compound; space group; system; functional; remark; work function [eV]
PtSbAs(110) surface; P2₁/c, #14; 8.8 Å thin film; r2SCAN; -; 4.60
RuIr₂Co(100) surface; I4/mmm, #139; 7.5 Å thin film; HSE06; doubtful; 5.11
ZrCoGe(001) surface; Pnma, #62; 7.1 Å thin film; SOGGA; -; 3.51
Ba3LaO4; I4/mmm; (100) surface, 5.4 Å film; r2SCAN; -; 2.62
iron monoaluminide(010) surface; Imma, #74; 8.0 Å thin film; PBEsol; -; 4.80
titanium(II) telluride; P4/nmm, #129; sheet, 3 layers thick; MS-B86bl; -; 3.69
CoCu4; -; (0001) film, about 10 Å thick ({111} on the underlying cubic axes), with Ag for the outermost Cu; PBEsol; -; 4.79
NiCu4Al5; P4/mmm; (101) surface, 11.6 Å film; r2SCAN+rVV10; -; 4.55
Nb₆CN₂(10-10) surface; P-31m, #162; 13.8 Å thin film; r2SCAN; -; 3.58
ScV₄Ru₅(110) surface; P4/mmm, #123; 6.4 Å thin film; HISS; -; 4.67
V₂WFe(110) surface; Fm-3m, #225; 4.2 Å thin film; r2SCAN; doubtful: a missing or small moment may come from starting with too little spin, or none; 4.56
V3Cr3Ge2; R32; (10-10) surface, 3.8 Å film; PBEsol; -; 4.34
Ta8V; I4/mmm; (100) surface, 9.7 Å film; r2SCAN; -; 3.82
CaGa₂Sn(100) surface; Pnma, #62; 10.7 Å thin film; v2-sregTM; -; 3.72
SrYGa4; I-4m2; (100) surface, 6.3 Å film; PBEsol; -; 3.63
Hf₂Zr₂TiN₅(110) surface; I4mm, #107; 6.7 Å thin film; PBEsol; -; 2.37
LaNiAu₂(001) surface; Cmcm, #63; 3.7 Å thin film; r2SCAN+rVV10; doubtful; 4.74
Th₂Ge(101) surface; I4/mcm, #140; 4.6 Å thin film; r2SCAN+rVV10; -; 3.34
PtAg; Pmmn; (010) surface, 9.4 Å film; LDA; doubtful: the cells may differ in a second way, such as a distortion that only some of them made, so their differences needn't come from the stated change; 5.46
TiTa₂W₂Mo₄(100) surface; C2/m, #12; 12.8 Å thin film; vdW-DF; -; 3.86
RhPt₂Ga₂(10-10) surface; P-3m1, #164; 10.7 Å thin film; HSE12; doubtful; 4.53
ZrNi₂Ga; -; (110) film, film thickness ~8 Å; HSE03; -; 3.80
MgTiAuAg; F-43m; (110) surface, 4.6 Å film; PBEsol; -; 4.21
Sc₆CN₂(100) surface; C2/m, #12; 13.7 Å thin film; LDA; -; 2.98